DFT results

We ran LDA on a two-dimensional (2D) nanosheet of Sb<sub>2</sub>SnTe<sub>4</sub> (bilayer, one layer rotated by 180°, Te directly above Te) and found that its ionization potential is 5.1 eV.
When GeSe<sub>2</sub>Sn (Cm) is calculated with PBE, the mean distance from Se to its 3 nearest neighbours is 2.792 Å.
We ran PBEsol on BaPtAl (P-6m2) and found that its formation energy is -0.7 eV per atom.
When S<sub>2</sub>Se<sub>2</sub>SnTi (P3m1) (superlattice, 2/2 stacking) is calculated with SevenNet-l3i5+D3(BJ) (machine-learned potential), the bulk modulus is 40 GPa.
We ran MACE-MPA-0 (machine-learned potential) on Ge<sub>2</sub>O<sub>8</sub>SiSn (P1) (superlattice, 1/1 stacking) and found that its volume is 17 Å³ per atom.
We ran PBE+D3 on a two-dimensional (2D) nanosheet of InN<sub>2</sub>P and found that its density of states within about 0.2 eV of the Fermi level is 0.221 states/eV per atom.
We ran GFN1-xTB (tight binding) on wurtzite AlP (P6<sub>3</sub>mc) and found that its volume is 22 Å³ per atom.
We ran PBEsol on Ba<sub>2</sub>GeO<sub>6</sub>Sn (P4/mmm) (superlattice, 1/1 stacking) (remark: doubtful) and found that its density of states within about 0.4 eV of the Fermi level is 0.023 states/eV per atom.